Computed values

Calculations on neutral platinum on the silver site (PtAg) (site 5 of 7) in Ag₁₄PdPt [Amm2] (supercell size: 32 atoms) with r²SCAN+SOC yield a density of states within about 0.4 eV of the Fermi energy of 0.334 states/eV per atom. Calculations on Mo₅V₄ [C2/m] with r²SCAN+rVV10 yield a density of states within about 0.4 eV of the Fermi energy of 0.667 states/eV per atom. With DFT-r2SCAN, we obtain for a tin atom occupying a gallium lattice site (SnGa) (10-fold site) in Ga₄Ir₂Sc [R-3m] (1/16 substitution) a density of states within about 0.4 eV of the Fermi energy of 0.411 states/eV per atom. With DFT-r2SCAN, we obtain for neutral gallium on the aluminum site (GaAl) in SnAl₃Ga₂Sr₅ [P-6m2] (supercell size: 33 atoms) a density of states within about 0.4 eV of the Fermi energy of 0.327 states/eV per atom. With DFT-PBEsol, we obtain for neutral palladium on the germanium site (PdGe) in MnPdLaGe₂ [I-4m2] (supercell size: 25 atoms) a density of states within about 0.4 eV of the Fermi energy of 0.617 states/eV per atom, a spin polarization P close to the Fermi level of 1.41 %, a net spin magnetisation per cell of 17.46 μ_B and a largest single-site spin moment (m_max) of 3.479 μ_B. Calculations on Ca₈PN₄ [F-43m] with DFT-PBEsol (remark: doubtful: the average over energy may be far from the value at the Fermi level itself, and can even change the other way) yield a density of states within about 0.4 eV of the Fermi energy of 0.196 states/eV per atom. Calculations on a zinc atom occupying an indium lattice site (ZnIn) (site 1 of 5) in In₇AgBa₂ [C222] (1/21 substitution) with DFT-PBEsol yield a density of states within about 0.4 eV of the Fermi energy of 0.388 states/eV per atom. With DFT-r2SCAN, we obtain for Zr substituting for Nb (site 1 of 3) in Nb3V2C2N3 [P3m1] (1 in 12) a density of states within about 0.4 eV of the Fermi energy of 0.524 states/eV per atom.